Calculations on K4PaO5 [P-1] with r²SCAN yield a mean Bader charge on potassium atoms of 0.83 e, a mean Bader charge on protactinium atoms of 2.86 e and a mean Bader charge on oxygen atoms of -1.23 e.
With r²SCAN, we obtain for Sc<sub>3</sub>Pd<sub>2</sub>AuIn<sub>3</sub> [P-62m] a mean Bader charge on scandium atoms of 1.58 e, a mean Bader charge on palladium atoms of -1.48 e, a mean Bader charge on gold atoms of -1.36 e and a mean Bader charge on indium atoms of -0.14 e.
With r²SCAN, we obtain for Zr<sub>2</sub>Fe<sub>3</sub>Ni [P6<sub>3</sub>/mmc] a mean Bader charge on zirconium atoms of 1.32 e, a mean Bader charge on iron atoms of -0.55 e and a mean Bader charge on nickel atoms of -0.99 e.
With r²SCAN, we obtain for CuTi5S10 [P-1] a mean Bader charge on copper atoms of 0.69 e, a mean Bader charge on titanium atoms of 1.82 e and a mean Bader charge on sulfur atoms of -0.98 e.
Calculations on Sc<sub>3</sub>SbP [Pmmn] with r²SCAN yield a mean Bader charge on scandium atoms of 1.40 e, a mean Bader charge on antimony atoms of -1.94 e and a mean Bader charge on phosphorus atoms of -2.24 e.
Calculations on Ti<sub>2</sub>Mo<sub>2</sub>C<sub>3</sub> [C2/m] with r²SCAN yield a mean Bader charge on titanium atoms of 1.49 e, a mean Bader charge on molybdenum atoms of 1.10 e and a mean Bader charge on carbon atoms of -1.72 e.
With r2SCAN+U, we obtain for SnVSbO<sub>6</sub> [P-31c] a mean Bader charge on tin atoms of 2.63 e, a mean Bader charge on vanadium atoms of 1.98 e, a mean Bader charge on antimony atoms of 3.08 e and a mean Bader charge on oxygen atoms of -1.28 e.
With r²SCAN, we obtain for Ba3Sr3Ag2Au [P-62m] a mean Bader charge on barium atoms of 0.93 e, a mean Bader charge on strontium atoms of 1.05 e, a mean Bader charge on silver atoms of -1.72 e and a mean Bader charge on gold atoms of -2.50 e.
With r²SCAN, we obtain for AgCuZrSe<sub>3</sub> [P2<sub>1</sub>/m] a mean Bader charge on silver atoms of 0.43 e, a mean Bader charge on copper atoms of 0.32 e, a mean Bader charge on zirconium atoms of 1.99 e and a mean Bader charge on selenium atoms of -0.92 e.
Calculations on CeCd [P4/mmm] with r²SCAN yield a mean Bader charge on cerium atoms of 1.12 e and a mean Bader charge on cadmium atoms of -1.12 e.
With r2SCAN+rVV10, we obtain for C24H34N2O10 [P-1] a mean Bader charge on carbon atoms of 0.42 e, a mean Bader charge on hydrogen atoms of 0.15 e, a mean Bader charge on oxygen atoms of -1.26 e and a mean Bader charge on nitrogen atoms of -1.37 e.
Calculations on Ca4PdN2 [Cmcm] with r²SCAN yield a mean Bader charge on calcium atoms of 1.37 e, a mean Bader charge on palladium atoms of -1.51 e and a mean Bader charge on nitrogen atoms of -1.99 e.
With r²SCAN, we obtain for HfOSe [P213] a mean Bader charge on hafnium atoms of 2.45 e, a mean Bader charge on oxygen atoms of -1.34 e and a mean Bader charge on selenium atoms of -1.10 e.
With r2SCAN+rVV10, we obtain for (NH4)2ReCl6 [Fm-3m] a mean Bader charge on nitrogen atoms of -1.13 e, a mean Bader charge on hydrogen atoms of 0.49 e, a mean Bader charge on rhenium atoms of 1.83 e and a mean Bader charge on chlorine atoms of -0.59 e.
With r2SCAN+rVV10, we obtain for Cs3GaS3 [C2/m] a mean Bader charge on cesium atoms of 0.79 e, a mean Bader charge on gallium atoms of 1.27 e and a mean Bader charge on sulfur atoms of -1.21 e.
With r2SCAN+rVV10, we obtain for C<sub>6</sub>H<sub>7</sub>N<sub>3</sub>O<sub>2</sub> [P2<sub>1</sub>/c] a mean Bader charge on carbon atoms of 0.23 e, a mean Bader charge on hydrogen atoms of 0.30 e, a mean Bader charge on oxygen atoms of -0.57 e and a mean Bader charge on nitrogen atoms of -0.79 e.
With r²SCAN, we obtain for CaLaPtAu [F-43m] a mean Bader charge on calcium atoms of 1.38 e, a mean Bader charge on lanthanum atoms of 1.53 e, a mean Bader charge on platinum atoms of -1.63 e and a mean Bader charge on gold atoms of -1.28 e.
Calculations on CaNiSb [I4<sub>1</sub>md] with r²SCAN yield a mean Bader charge on calcium atoms of 1.42 e, a mean Bader charge on nickel atoms of -0.54 e and a mean Bader charge on antimony atoms of -0.88 e.
With r²SCAN, we obtain for SrZn<sub>2</sub>AlGe [I4mm] a mean Bader charge on strontium atoms of 1.35 e, a mean Bader charge on zinc atoms of -0.39 e, a mean Bader charge on aluminum atoms of 0.75 e and a mean Bader charge on germanium atoms of -1.33 e.
Calculations on MnCrS4 [P2/m] with r2SCAN+rVV10 yield a mean Bader charge on manganese atoms of 1.31 e, a mean Bader charge on chromium atoms of 1.39 e and a mean Bader charge on sulfur atoms of -0.67 e.
With r2SCAN+U, we obtain for FrTi<sub>3</sub>F<sub>9</sub> [C2/m] a mean Bader charge on francium atoms of 0.96 e, a mean Bader charge on titanium atoms of 2.07 e and a mean Bader charge on fluorine atoms of -0.80 e.
Calculations on Ca<sub>5</sub>Sb<sub>3</sub>O [I4/mcm] with r2SCAN+rVV10 yield a mean Bader charge on calcium atoms of 1.41 e, a mean Bader charge on antimony atoms of -1.86 e and a mean Bader charge on oxygen atoms of -1.51 e.
With r²SCAN, we obtain for CaPd<sub>3</sub>Ga<sub>5</sub> [Cmcm] a mean Bader charge on calcium atoms of 1.48 e, a mean Bader charge on palladium atoms of -0.97 e and a mean Bader charge on gallium atoms of 0.29 e.
Calculations on Ba<sub>2</sub>CuZn<sub>3</sub> [Fmmm] with r²SCAN yield a mean Bader charge on barium atoms of 1.16 e, a mean Bader charge on copper atoms of -0.68 e and a mean Bader charge on zinc atoms of -0.54 e.
Calculations on Mo<sub>4</sub>ZnGaC<sub>2</sub> [P-6m2] with r²SCAN yield a mean Bader charge on molybdenum atoms of 0.83 e, a mean Bader charge on zinc atoms of -0.17 e, a mean Bader charge on gallium atoms of -0.23 e and a mean Bader charge on carbon atoms of -1.47 e.
With r2SCAN+rVV10, we obtain for Ba<sub>3</sub>UZrS<sub>6</sub> [R-3c] a mean Bader charge on barium atoms of 1.47 e, a mean Bader charge on uranium atoms of 1.78 e, a mean Bader charge on zirconium atoms of 1.92 e and a mean Bader charge on sulfur atoms of -1.35 e.
With r²SCAN, we obtain for Ca<sub>8</sub>In<sub>2</sub>Al [Immm] a mean Bader charge on calcium atoms of 1.19 e, a mean Bader charge on indium atoms of -3.13 e and a mean Bader charge on aluminum atoms of -3.24 e.
Calculations on HfTiMo4 [F-43m] with r²SCAN yield a mean Bader charge on hafnium atoms of 1.41 e, a mean Bader charge on titanium atoms of 1.33 e and a mean Bader charge on molybdenum atoms of -0.68 e.
Calculations on NiGeTeO6 [P-31c] with r2SCAN+U yield a mean Bader charge on nickel atoms of 1.45 e, a mean Bader charge on germanium atoms of 2.54 e, a mean Bader charge on tellurium atoms of 3.44 e and a mean Bader charge on oxygen atoms of -1.24 e.
Calculations on C<sub>20</sub>H<sub>12</sub>FIO<sub>2</sub>S [P-1] with r2SCAN+rVV10 yield a mean Bader charge on carbon atoms of 0.04 e, a mean Bader charge on hydrogen atoms of 0.08 e, a mean Bader charge on oxygen atoms of -1.24 e, a mean Bader charge on sulfur atoms of 1.40 e, a mean Bader charge on iodine atoms of 0.09 e and a mean Bader charge on fluorine atoms of -0.69 e.
With r²SCAN, we obtain for Y<sub>2</sub>Rh<sub>5</sub>ZnGe<sub>2</sub> [P4/mbm] a mean Bader charge on yttrium atoms of 1.73 e, a mean Bader charge on rhodium atoms of -0.76 e, a mean Bader charge on zinc atoms of 0.24 e and a mean Bader charge on germanium atoms of 0.05 e.
With r²SCAN, we obtain for Cu<sub>3</sub>Zn<sub>13</sub> [Amm2] a mean Bader charge on copper atoms of -0.15 e and a mean Bader charge on zinc atoms of 0.04 e.